{"formula": "cobalt monosilicide (CoSi)", "sg": "P213", "xc": "r²SCAN + defect scattering theory", "remark": "not checked against measurements; only the initial slope, as a whole at.% may add far less; the functionals differ widely; may not be converged with the cell's size", "dilute-limit residual resistivity increase per at.% of excess Co, off-stoichiometry accommodated by Co antisites on the Si sublattice [μΩ-cm]": 665}